Calculations on S on the O site ($\mathrm{S_{O}}$) in delafossite YCuO$_2$ [R$\bar{3}$m] (substitution level 1/26) with r²SCAN+rVV10 yield an energy of substitution of 2.84 eV.